Calculated properties

crystal & symmetry & functional & remark & result \\
\hline
Hg$_{2}$Rh$_{5}$MgB$_{2}$ & P4/mbm, no. 127 & r2SCAN & - & net spin moment 0.00 μ_B/atom \\
SnAuCaLi & F-43m, no. 216 & PBEsol & - & atomic volume 19.9 Å³ per atom \\
Cu6SnWSe8 & F-43m & r2SCAN & - & formation energy from the elements -0.37 eV per atom \\
ZnPt$_{2}$Li & Fm-3m, no. 225 & r²SCAN, from the optical spectrum & - & free-carrier plasma energy 6.94 eV \\
MoCu$_{2}$Se$_{4}$ & I-42m, no. 121 & r²SCAN+rVV10 with independent particles and HSE06's gap, where absorption reaches 1 per μm & by direct transitions alone, 0.29 eV above the indirect gap & E(α = 1 μm⁻¹) 1.82 eV \\
ThLuS$_{2}$ & R-3m, no. 166 & PBEsol & - & logarithmically averaged phonon energy ħω_log 13.5 meV; twice the first moment of the Eliashberg function α²F(ω) 115 meV² \\
Be$_{8}$Sc$_{3}$P$_{8}$ & C2/m, no. 12 & r2SCAN & - & atomic volume 14.8 Å³ per atom \\
BeIr$_{2}$Si & Fm-3m, no. 225 & anisotropic Eliashberg theory in r²SCAN & - & T$_{c}$ (anisotropic Eliashberg, r2SCAN) 0.0 K \\
hafnium tin carbide MAX phase & P6$_{3}$/mmc, no. 194 & r2SCAN & - & formation energy from the elements -0.83 eV per atom \\
NbInS$_{2}$ & P-6m2, no. 187 & optB86b-vdW & - & formation energy from the elements -0.98 eV per atom \\
gamma-nitrate of potash & - & r²SCAN, for one domain at 0 K & - & unsigned longitudinal piezoelectric modulus d in the c direction 25.9 pC/N \\
scheelite-type cerium(IV) germanate & - & r²SCAN+rVV10 & - & atomic volume 12.0 Å³ per atom \\
double perovskite InKCs$_{2}$F$_{6}$ & - & r²SCAN, of the electrons alone, at long wavelengths & - & index of refraction 1.480; linear birefringence 0.000 \\
cubic perovskite rubidium magnesium trifluoride & Pm-3m, no. 221 & HSE06 & - & theoretical E$_{gap}$ 9.74 eV \\
TiLi$_{2}$Cl$_{6}$ & C2/m, no. 12 & r²SCAN+rVV10 & - & static k value 8.9 \\
W2CrB4 & Immm & r2SCAN & - & maximum local magnetic moment 2.18 Bohr magnetons; magnetic polarization J 0.00 T; magnitude of the spin polarization at the Fermi level 0.0 %; FM stabilisation energy against the most favourable competing order -44 meV per magnetic atom \\